According to GGA-PBEsol, MnPt5 (space group #123) (remark: not the ground state) has a v_t (polycrystal) of 1.987 km s⁻¹ and a Debye temperature from elastic wave velocities of 271.9 K. According to HSE06 hybrid DFT, ordered In0.5Ga0.5As0.5P0.5 (space group #24) (remark: doubtful: it includes the strain energy of another functional's geometry) has a formation energy from the elements of -0.40 eV per atom. According to MACE-MPA-0 (machine-learned potential), BaLaCuO4 (space group #107) has a mean atomic volume of 14.7 A^3/atom. According to HSE06+BSE, zincblende beryllium monosulfide (uniaxial [110] strain of +2%, laterally clamped) has a n(589 nm) with excitonic effects of 2.495. According to HSE06 hybrid DFT, CdBeSeTe (space group Pmm2) has a calculated band gap of 1.85 eV. At the GGA-PBEsol level, Zr4CN3 (space group #164) shows a ρ(300 K) of 19.1 uOhm cm. According to BLYP, Cd3Pd (space group #139) has a mean atomic volume of 20.6 A^3/atom. According to r2SCAN meta-GGA, CaYSn2 (space group P4/mmm) has a DOS within ~0.2 eV of E_F of 0.538 states/eV per atom, a mean carrier speed at the Fermi energy of 7.047 10⁵ m/s, an intraband plasma frequency ω_p (isotropic average) of 5.617 eV, a free-carrier plasma energy in the ab plane of 6.306 eV, a Drude plasma energy ħω_p along the c axis of 3.891 eV and an orientation-averaged ρλ product of 13.00 10⁻¹⁶ Ω m². At the r2SCAN meta-GGA level, ordered BeGeP1.5Sb0.5 (space group #5) shows a calculated density of 4.081 g/cm3, an average nearest-neighbor distance ⟨d_NN⟩ of 2.247 Å, a lattice parameter along the a axis of 11.97 Å, a b lattice parameter of 5.355 Å, a c of 5.360 Å and a cell angle beta (conventional cell) of 116.5 deg. According to AM05, MoAlC (space group #129) (remark: doubtful: it includes the strain energy of another functional's geometry) has a formation energy from the elements of 0.10 eV per atom. At the r2SCAN meta-GGA level, RbK3Na2As2 (space group P3m1) (-2% uniaxial strain along [11-20]) (remark: without LO-TO splitting) shows a top zone-centre optical mode of 172 cm-1. According to PBE0+SOC, ordered MgSe0.5Te0.5 (space group #156) has a mean atomic volume of 29.9 A^3/atom. According to GGA-PBEsol, IrSb (space group #194) has a lowest zone-centre optic mode frequency (negative when imaginary) of 51.46 cm-1. At the PET-OMat-S (machine-learned potential) level, ordered Si0.5Ge0.375Sn0.125 (space group #160) shows a mean atomic volume of 23.3 A^3/atom. At the r2SCAN+SOC level, InSn2Sb (space group R3m) (remark: doubtful: it includes the strain energy of another functional's geometry) shows a formation energy from the elements of 0.12 eV per atom. At the GGA-PBEsol level, DySc4 (space group #139) shows a formation energy from the elements of 0.05 eV per atom. At the DFT-LDA level, KCdP (space group P63/mmc) shows a formation energy from the elements of -0.38 eV per atom. At the r2SCAN+D3(BJ) level, Hf2SeS3 (space group P-3m1) shows a mean atomic volume of 23.1 A^3/atom. According to HSE06 hybrid DFT, TiTaC2 (space group #160) has a formation energy from the elements of -0.68 eV per atom. At the optB88-vdW level, Ni7Zn (space group #225) shows a DOS within ~0.2 eV of E_F of 1.298 states/eV per atom, a spin polarisation of the electronic states near the Fermi level of -64.36 % and a largest atomic spin magnetic moment of 0.448 μB. At the DFT-LDA level, Ti3InN (space group #221) ((001) biaxial strain, ε = +1%) (remark: without LO-TO splitting) shows a top zone-centre optical mode of 648 cm-1. At the HSE06 hybrid DFT level, ordered Mg0.6Zn0.4Se (space group #119) shows a formation energy from the elements of -1.19 eV per atom. According to GGA-PBEsol, In4BAsP2Sb2 (space group #8) has a compression modulus of 61 GPa. According to PET-OMat-S (machine-learned potential), Cs2AuSb (space group #63) has a formation energy from the elements of -0.53 eV per atom.